At the PBEsol level, the band of the symmetric S-O stretch of O bonded to Hf and S (mixed with the skeletal bend at S bonded to C and three O; one mode per cell) at the reacting site after the step OH* + MeSO3H → O3SMe* + H2O on hydroxylated m-HfO2(-111) surface (OH coverage: 2.3 nm⁻² terminal, 2.3 nm⁻² bridging) (in-plane cell area of 1.3 nm²) (remark: not checked against measurements; the product may have lower forms; rough, from few k-points) shows an infrared intensity (per cell, summed over both in-plane directions) of 49 km/mol.